First-principles data

[r²SCAN shifted to the HSE06 gap] RbGdO2 in R-3m: refractive index at long wavelengths = 1.86, electronic permittivity = 3.47, refractive index at 589 nm = 1.89, birefringence at long wavelengths = 0.072, birefringence at 589 nm = 0.078, Abbe number = 39
[DFT-r2SCAN] BaCaGa4 in Immm: reflectance (450 nm) = 41 %, reflectance (550 nm) = 32 %, reflectance (633 nm) = 49 %, reflectance (650 nm) = 50 %
[DFT-r2SCAN] Y3Ga2Si3 in Cmcm: mean interband ε2 from 800 to 2500 nm = 39
[DFT-r2SCAN] Ca2PdPt3As4 in P-4m2: wavelength (dip in reflectance) = 440 nm, reflectance (dip in reflectance) = 33 %